First-principles data

r2SCAN meta-GGA gives monoclinic Ti<sub>4</sub>Nb<sub>2</sub>In<sub>3</sub>C<sub>3</sub> [C2/c] a DOS at the Fermi level of 0.43 per eV per atom.

r2SCAN+rVV10 predicts that orthorhombic gold diantimonide [Pnnm] has a DOS at the Fermi level of 0.44 per eV per atom.

r2SCAN meta-GGA predicts that ScPtSi3 [P2/m] has a DOS at the Fermi level of 0.24 per eV per atom.

r2SCAN meta-GGA gives NiRh6Pt [C2/m] a DOS at the Fermi level of 1.29 per eV per atom.